First-principles data

Calculations on TiVNb2O8 (space group Immm, no. 71) with SCAN yield a density of states N(E) averaged over approximately E_F ± 0.4 eV of 0.327 states/eV per atom, a spin polarization around the Fermi energy of 59.20 % and a maximum site-projected spin moment of 2.030 μ_B.

Calculations on ThSiSe (space group I4/mmm, no. 139) with TPSS yield a density of states N(E) averaged over approximately E_F ± 0.4 eV of 0.209 states/eV per atom.

With DFT (LDA), we obtain for PbGe5P6 (space group Cm, no. 8) a density of states N(E) averaged over approximately E_F ± 0.4 eV of 0.112 states/eV per atom.

With OFR2, we obtain for CaAuLi (space group Cm, no. 8) (remark: doubtful: the cell isn't fully relaxed) a density of states N(E) averaged over approximately E_F ± 0.4 eV of 0.479 states/eV per atom.